Computed values

r2SCAN gives lanthanum magnesium platinum phosphide (LaMgPt2P2) [P-3m1] a plasma frequency of 4.25 eV, a rms Fermi velocity of 7.97 ×10⁵ m/s, a resistivity times mean free path of 22.1 ×10⁻¹⁶ Ω m², a lowest plasma frequency of 1.62 eV, a highest plasma frequency of 5.08 eV and a resistivity times mean free path along best axis of 15.5 ×10⁻¹⁶ Ω m².

r2SCAN predicts that titanium tantalum germanide (Ti2TaGe) [P4/mmm] has a plasma frequency of 3.76 eV, a rms Fermi velocity of 3.30 ×10⁵ m/s, a resistivity times mean free path of 12.5 ×10⁻¹⁶ Ω m², a lowest plasma frequency of 3.42 eV, a highest plasma frequency of 3.91 eV and a resistivity times mean free path along best axis of 11.5 ×10⁻¹⁶ Ω m².

r2SCAN gives Sc2MgPt4Ga [P4/mmm] a plasma frequency of 5.99 eV, a rms Fermi velocity of 7.94 ×10⁵ m/s, a resistivity times mean free path of 11.5 ×10⁻¹⁶ Ω m², a lowest plasma frequency of 2.11 eV, a highest plasma frequency of 7.19 eV and a resistivity times mean free path along best axis of 8.08 ×10⁻¹⁶ Ω m².

r2SCAN gives intermetallic Y5Ru4Rh [P4/mmm] a plasma frequency of 5.68 eV, a rms Fermi velocity of 6.87 ×10⁵ m/s, a resistivity times mean free path of 11.0 ×10⁻¹⁶ Ω m², a lowest plasma frequency of 5.11 eV, a highest plasma frequency of 5.95 eV and a resistivity times mean free path along best axis of 9.75 ×10⁻¹⁶ Ω m².

r2SCAN predicts that intermetallic Sc2Zn2Ga [P4/mbm] has a plasma frequency of 3.99 eV, a rms Fermi velocity of 4.39 ×10⁵ m/s, a resistivity times mean free path of 14.5 ×10⁻¹⁶ Ω m², a lowest plasma frequency of 3.79 eV, a highest plasma frequency of 4.08 eV and a resistivity times mean free path along best axis of 13.2 ×10⁻¹⁶ Ω m².

r2SCAN+rVV10 predicts that Cl1 F1 Hg2 In2 [Pmc21] has a plasma frequency of 1.86 eV, a rms Fermi velocity of 6.26 ×10⁵ m/s, a resistivity times mean free path of 94.9 ×10⁻¹⁶ Ω m², a lowest plasma frequency of 0.54 eV, a highest plasma frequency of 2.81 eV and a resistivity times mean free path along best axis of 43.0 ×10⁻¹⁶ Ω m².

r2SCAN+rVV10 predicts that intermetallic Ca6PtBi2 [P-62m] has a plasma frequency of 1.49 eV, a rms Fermi velocity of 2.39 ×10⁵ m/s, a resistivity times mean free path of 62.9 ×10⁻¹⁶ Ω m², a lowest plasma frequency of 0.93 eV, a highest plasma frequency of 2.22 eV and a resistivity times mean free path along best axis of 33.1 ×10⁻¹⁶ Ω m².

r2SCAN predicts that intermetallic TiFeCo2 [P4/mmm] has a plasma frequency of 4.47 eV, a rms Fermi velocity of 4.03 ×10⁵ m/s, a resistivity times mean free path of 10.8 ×10⁻¹⁶ Ω m², a lowest plasma frequency of 3.93 eV, a highest plasma frequency of 4.72 eV and a resistivity times mean free path along best axis of 10.0 ×10⁻¹⁶ Ω m².

r2SCAN gives intermetallic CaPd5Sn3 [Cmcm] a plasma frequency of 3.31 eV, a rms Fermi velocity of 4.62 ×10⁵ m/s, a resistivity times mean free path of 22.7 ×10⁻¹⁶ Ω m², a lowest plasma frequency of 2.87 eV, a highest plasma frequency of 3.61 eV and a resistivity times mean free path along best axis of 19.7 ×10⁻¹⁶ Ω m².

r2SCAN predicts that intermetallic Ba2InGa4Al3 [P-4m2] has a plasma frequency of 4.18 eV, a rms Fermi velocity of 8.21 ×10⁵ m/s, a resistivity times mean free path of 25.0 ×10⁻¹⁶ Ω m², a lowest plasma frequency of 2.29 eV, a highest plasma frequency of 4.86 eV and a resistivity times mean free path along best axis of 19.0 ×10⁻¹⁶ Ω m².

r2SCAN predicts that Ge1 N2 P1 Ti4 [P-6m2] has a plasma frequency of 4.02 eV, a rms Fermi velocity of 4.69 ×10⁵ m/s, a resistivity times mean free path of 15.3 ×10⁻¹⁶ Ω m², a lowest plasma frequency of 2.87 eV, a highest plasma frequency of 4.49 eV and a resistivity times mean free path along best axis of 12.2 ×10⁻¹⁶ Ω m².

r2SCAN predicts that intermetallic MnCoSn4 [I4/m] has a plasma frequency of 2.76 eV, a rms Fermi velocity of 5.31 ×10⁵ m/s, a resistivity times mean free path of 37.7 ×10⁻¹⁶ Ω m², a lowest plasma frequency of 2.59 eV, a highest plasma frequency of 3.08 eV and a resistivity times mean free path along best axis of 30.3 ×10⁻¹⁶ Ω m².